1. monoclinic CuPdF<sub>4</sub> in Cc: r²SCANh formation energy -1.70 eV/atom
2. tetragonal Mn<sub>2</sub>InSbTe in I4mm: r2SCAN meta-GGA formation energy -0.27 eV/atom
3. TiTaGaC in P63mc: DFT (PBE) formation energy -0.70 eV/atom
4. monoclinic disodium trititanate (Na<sub>2</sub>Ti<sub>3</sub>O<sub>7</sub>) in P2<sub>1</sub>/m: r²SCAN+rVV10 formation energy -3.06 eV/atom [experimental value: formation enthalpy -3489.5 kJ/mol (298 K)]